DFT results

DD-PBE0 on r²SCAN geometries predicts that an extra Mg atom in hydrogenated amorphous silicon carbonitride (SiCN:H) with 21% H (charge +2, Fermi level at mid-gap, mean over cells' lowest sites) (remark: not checked against measurements; the glass is a bond-switching model; the guest binds to a flaw of the glass in some cells) has an E_sol (ref. free Mg atom) of -2.01 eV.
RPBE on rescaled r²SCAN geometries gives B bound to the Zr vacancy in ZrSi2 [Cmcm] (B with 3 Si and 1 Zr neighbours, host Si off its lattice sites, vacancy formation included, μ_B from α-rhombohedral B, μ_Zr from elemental Zr) (remark: not checked against measurements) a solution energy without ZPE correction of 4.26 eV.
r²SCAN predicts that Sb on Ir's site in IrAl [Pm-3m] (remark: not checked against measurements; the ideal crystal is unstable in this method; may not be converged with the cell's size) has a Sb impurity formation energy, referenced to bulk Sb and bulk Ir of 5.77 eV.
optB86b-vdW on r²SCAN geometries gives a tungsten dopant on a zirconium site in ZrC [Fm-3m] (chemical-potential range limited by precipitation of the pure elements or by vacancies forming spontaneously, without other compounds as competing phases) (remark: not checked against measurements) a solution energy of W under Zr-rich conditions, relative to bulk W of 0.90 eV and a solution energy of W under C-rich conditions, relative to bulk W of -0.29 eV.
r²SCAN gives interstitial In in TiN [Fm-3m] (remark: not checked against measurements; it pushes an atom of Ti off its site) a solution energy of In relative to bulk In of 14.57 eV.
r²SCAN+rVV10 on rescaled r²SCAN geometries predicts that an interstitial helium atom in NbAl3 [I4/mmm] (He dissolved from He gas into its most stable position, adjacent to 5 Al) (remark: not checked against measurements) has a solution energy without ZPE correction of 3.88 eV and a heat of solution with the ZPE correction calculated in r2SCAN of 3.99 eV.
r²SCAN predicts that amorphous HfO2 with one added Ag atom (total charge +2, EF halfway between the band edges, sample mean over cells with the metal at each cell's lowest-energy site) (remark: not checked against measurements; a learned potential made the glass; charge or spin leaves the guest in some cells; the glass settled further in some cells) has an E_sol (ref. bulk Ag) of 3.30 eV and an E_sol (ref. free Ag atom) of 0.43 eV.
r²SCAN predicts that Na on Ti's site in TiC [Fm-3m] (rich limits set by the pure elements or spontaneous vacancies, ignoring other compounds) (remark: not checked against measurements) has a solution energy of Na under Ti-rich conditions, relative to bulk Na of 6.56 eV and a solution energy of Na under C-rich conditions, relative to bulk Na of 5.76 eV.
r²SCAN predicts that C bound to the Mo vacancy in Mo3Si [Pm-3n] (1 Si and 5 Mo around C, counting Mo vacancy formation relative to pure Mo, C supplied by CH4 with loss of H2) (remark: not checked against measurements) has a solution energy without ZPE correction of 4.94 eV and a solution energy E_sol including zero-point energy of 4.34 eV.
PBEsol on r²SCAN geometries predicts that an extra Ge atom in hydrogenated amorphous silicon carbide (SiC:H) with 42% H (charge 0, mean over cells' lowest sites) (remark: not checked against measurements; the glass is a bond-switching model) has an E_sol (ref. bulk Ge) of 0.92 eV and an E_sol (ref. free Ge atom) of -3.23 eV.
RPBE on r²SCAN geometries predicts that a niobium dopant on a platinum site in PtAl2 [Fm-3m] (remark: not checked against measurements) has a Nb impurity formation energy, referenced to bulk Nb and bulk Pt of 4.51 eV.
PBEsol on rescaled r²SCAN geometries predicts that I bound to the Ni vacancy in NiSi [Pnma] (5 Ni and 4 Si neighbouring I, after migration of one Si from its own sublattice to that of Ni, energy to create the vacancy included, I supplied by I2 gas, Ni removed to a pure Ni reservoir) (remark: not checked against measurements) has a solution energy without ZPE correction of 6.11 eV and a heat of solution with the ZPE correction calculated in r2SCAN of 6.14 eV.
RPBE on r²SCAN geometries predicts that Mn on Si's site in Ni2Si [Pnma] (remark: not checked against measurements) has a Mn impurity formation energy, referenced to bulk Mn and bulk Si of 1.24 eV.
PBEsol on r²SCAN geometries gives low-density a-SiO2 with one extra Rh atom (total charge -1, EF halfway between the band edges, sample mean over cells with the metal at each cell's lowest-energy site) (remark: not checked against measurements; the glass is a bond-switching model) an E_sol (ref. bulk Rh) of 5.34 eV and an E_sol (ref. free Rh atom) of -1.33 eV.
PBEsol on r²SCAN geometries gives an iron dopant on a carbon site in WC [P-6m2] (remark: not checked against measurements) a solution energy of Fe relative to bulk Fe and diamond of 6.42 eV.
RPBE on rescaled r²SCAN geometries gives an interstitial phosphorus atom in TiSi2 [Cmcm] (P at its most stable position, relative to P2 gas) (remark: not checked against measurements; the lowest interstitial has a host atom off its site, which may take a high barrier to reach; in the undisturbed crystal it would dissolve less, bind to vacancies more strongly and perhaps move faster) a solution energy without ZPE correction of 3.55 eV and a heat of solution with the ZPE correction calculated in r2SCAN of 3.58 eV.
PBEsol on rescaled r²SCAN geometries predicts that F bound to the C vacancy in VC [Fm-3m] (6 V and 12 C around F, counting C vacancy formation relative to pure C, F supplied by HF with loss of H2) (remark: not checked against measurements; run without spin, though r2SCAN would give the crystal moments) has a solution energy without ZPE correction of -0.04 eV and a heat of solution with the ZPE correction calculated in r2SCAN of -0.11 eV.
r²SCAN+rVV10 on r²SCAN geometries predicts that an extra Mo atom in borophosphosilicate glass with three B and two P to 14 Si (charge +2, Fermi level at mid-gap, mean over cells' lowest sites) (remark: not checked against measurements; the glass is a bond-switching model) has an E_sol (ref. bulk Mo) of 3.86 eV and an E_sol (ref. free Mo atom) of -2.13 eV.
RPBE on r²SCAN geometries predicts that a potassium dopant on a silicon site in Ti3SiC2 [P6_3/mmc] (remark: not checked against measurements) has a K impurity formation energy, referenced to bulk K and bulk Si of 4.74 eV.
optB86b-vdW on r²SCAN geometries predicts that a tungsten dopant on an aluminum site in AuAl2 [Fm-3m] (remark: not checked against measurements) has a W impurity formation energy, referenced to bulk W and bulk Al of 3.32 eV.
PBEsol on r²SCAN geometries predicts that In on O's site in IrO2 [P42/mnm] (rich limits set by the pure elements or spontaneous vacancies, ignoring other compounds) (remark: not checked against measurements) has a solution energy of In under Ir-rich conditions, relative to bulk In of 4.96 eV and a solution energy of In under O-rich conditions, relative to bulk In of 6.29 eV.
optB86b-vdW on r²SCAN geometries predicts that an interstitial rhenium atom in RuSi [Pm-3m] (remark: not checked against measurements; it pushes an atom of Ru off its site) has a solution energy of Re relative to bulk Re of 7.34 eV.
r²SCAN predicts that a calcium dopant on a tungsten site in W2C [P-31m] (remark: not checked against measurements) has a Ca impurity formation energy, referenced to bulk Ca and bulk W of 1.02 eV.
HSE06 on r²SCAN geometries predicts that amorphous LaAlO3 with one added Ga atom (total charge +2, EF halfway between the band edges, sample mean over cells with the metal at each cell's lowest-energy site) (remark: not checked against measurements; a learned potential made the glass; the glass settled further in some cells) has an E_sol (ref. free Ga atom) of -1.90 eV.
optB86b-vdW on r²SCAN geometries gives a cobalt dopant on a silicon site in MoSi2 [I4/mmm] (remark: not checked against measurements; may not be converged with the cell's size) a Co impurity formation energy, referenced to bulk Co and bulk Si of 2.08 eV.
optB86b-vdW on r²SCAN geometries predicts that a tin dopant on a silicon site in NiSi2 [Fm-3m] (chemical-potential range limited by precipitation of the pure elements or by vacancies forming spontaneously, without other compounds as competing phases) (remark: not checked against measurements) has a solution energy of Sn under Ni-rich conditions, relative to bulk Sn of 0.69 eV and a solution energy of Sn under Si-rich conditions, relative to bulk Sn of 1.18 eV.
PBEsol on r²SCAN geometries predicts that a zirconium dopant on a palladium site in Pd2Si [P-62m] (lowest-energy inequivalent site) (remark: not checked against measurements; the whole cell distorts, so it may depend on the cell's size) has a Zr impurity formation energy, referenced to bulk Zr and bulk Pd of -0.26 eV.
PBEsol on r²SCAN geometries predicts that a zirconium dopant on an aluminum site in Al3Sc [Pm-3m] (remark: not checked against measurements) has a Zr impurity formation energy, referenced to bulk Zr and bulk Al of 1.11 eV.
PBEsol on r²SCAN geometries predicts that an extra Rh atom in silicon-rich hydrogenated amorphous silicon nitride (SiN:H) with 13% H (charge +3, Fermi level at mid-gap, mean over cells' lowest sites) (remark: not checked against measurements; the glass is a bond-switching model) has an E_sol (ref. bulk Rh) of 3.97 eV and an E_sol (ref. free Rh atom) of -2.71 eV.
RPBE on r²SCAN geometries predicts that an interstitial iridium atom in NbC [Fm-3m] (remark: not checked against measurements; the ideal crystal is unstable in this method; it pushes an atom of C off its site) has a solution energy of Ir relative to bulk Ir of 7.63 eV.
DD-PBE0 on r²SCAN geometries predicts that amorphous La2Si2O7 with one added Zn atom (total charge +2, EF halfway between the band edges, sample mean over cells with the metal at each cell's lowest-energy site) (remark: not checked against measurements; a learned potential made the glass) has an E_sol (ref. free Zn atom) of -2.25 eV.
r²SCAN+rVV10 on rescaled r²SCAN geometries predicts that an interstitial bromine atom in TiAl [P4/mmm] (minimum-energy Br site, neighbors: 2 Al and 4 Ti, Al dislodged from host lattice sites, HBr precursor giving off H2) (remark: not checked against measurements; run without spin, though r2SCAN would give the crystal moments) has a solution energy without ZPE correction of 4.30 eV and a heat of solution with the ZPE correction calculated in r2SCAN of 4.31 eV.